- orthorhombic Sb$_2$Se$_3$ (No. 62), Mg$_{\mathrm{Sb}}$ center, 4c site, 6-fold coordinated by selenium, average site–Se distance 2.95 Å: HSE06 (remark: not checked against measurements) charge-state transition level (+/−) referenced to the VBM 0.40 eV, charge-state transition level (+/−) under the CBM 1.05 eV
- manganese ad-atom on a single freestanding sheet of 2H-phase MoS$_2$: dielectric-dependent range-separated hybrid r2SCAN (remark: a charge is only barely stable; such values missed their lab check) charge-state transition level (2+/+) referenced to the VBM 0.04 eV, charge-state transition level (2+/+) under the CBM 2.72 eV, vacuum-referenced (+2/+1) charge transition level -6.62 eV
- 4H-SiC, F$_{\mathrm{C}}$-V$_{\mathrm{C}}$ associate, both defects at cubic (k) sites of the C sublattice, net magnetic moment 1 μB at q = +2 and 0 μB at q = +1, not the lowest-energy form but a metastable one at q = +1: HISS (remark: this method missed its lab check) charge-state transition level (2+/+) referenced to the VBM 1.67 eV, charge-state transition level (2+/+) under the CBM 2.01 eV
- a-SiOC with 9% C and no H, with a single Rh interstitial, mean over the most stable site of each cell: PBEsol on r2SCAN geometries (remark: not checked against measurements; the glass is a bond-switching model; this method may prefer other sites; inside a band) charge-state transition level (3+/2+) referenced to the VBM -0.30 eV, charge-state transition level (2+/+) referenced to the VBM -0.03 eV
- cubic SrTiO3 (Pm-3m), Cd on Ti's site: DD-RSH-CAM charge-state transition level (+/0) referenced to the VBM 0.91 eV, charge-state transition level (+/0) under the CBM 3.36 eV, charge-state transition level (0/2−) referenced to the VBM 1.33 eV, charge-state transition level (0/2−) under the CBM 2.93 eV
- interstitial Pd in amorphous HfO$_2$, mean over the most stable site of each cell: r2SCAN (remark: not checked against measurements; a learned potential made the glass; an electronic state is unsure) charge-state transition level (0/−) referenced to the VBM 3.85 eV
- ζ-Nb$_2$O$_5$, Cr$_{\mathrm{i}}$ center: r2SCAN with HSE06 band edges (remark: a lower state may be missing; less sure for a partly filled d or f shell; a charge may not be stable; the host's gap is unsure) charge-state transition level (3+/2+) referenced to the VBM 3.59 eV, charge-state transition level (3+/2+) under the CBM 0.47 eV, charge-state transition level (2+/+) referenced to the VBM 3.62 eV, charge-state transition level (2+/+) under the CBM 0.44 eV
- rhombohedral BaTiO3 (R3m), Sb on Ba's site: G0W0 from r2SCAN + r2SCAN relaxation energies (remark: the host's gap is unsure; not converged with the cell's size; not checked against measurements) charge-state transition level (3+/+) referenced to the VBM 0.72 eV
- Si-I, Au$_{\mathrm{Si}}$-Mn$_{\mathrm{i}}$ associate, spin state with total moment 3 μB for defect charge +1 and 4 μB for defect charge 0: HISS (remark: may be a broken-symmetry spin state; this method missed its lab check) charge-state transition level (+/0) referenced to the VBM 0.61 eV, charge-state transition level (+/0) under the CBM 0.82 eV
- wurtzite AlN (No. 186), Ge$_{\mathrm{Al}}$-V$_{\mathrm{N}}$ associate, net magnetization 1 μB (q = -1), 0 μB (q = -2), metastable geometry for q = -1: DD-r2SCAN (remark: one charge is never the lowest (negative U)) charge-state transition level (−/2−) referenced to the VBM 4.68 eV, charge-state transition level (−/2−) under the CBM 1.97 eV
- LiNbO3-type LiTaO$_3$, vanadium dopant on a tantalum site: HSE06 (remark: a less sure level; less sure for a partly filled d or f shell; a charge may not be stable; the carriers may be the host's own; the host's gap is unsure; this method missed its lab check) charge-state transition level (4+/3+) referenced to the VBM 1.05 eV, charge-state transition level (4+/3+) under the CBM 4.38 eV, charge-state transition level (3+/2+) referenced to the VBM 1.25 eV, charge-state transition level (3+/2+) under the CBM 4.17 eV
- alpha-quartz SiO$_2$, F$_{\mathrm{O}}$-Mg$_{\mathrm{Si}}$ associate, spin state with total moment 0 μB for defect charge +1 and 1 μB for defect charge 0: r2SCAN (remark: it has rearranged away from the named sites; the spin is unsure; one charge would lose its carrier to a band; this method missed its lab check) charge-state transition level (+/0) referenced to the VBM -0.07 eV, charge-state transition level (+/0) under the CBM 6.68 eV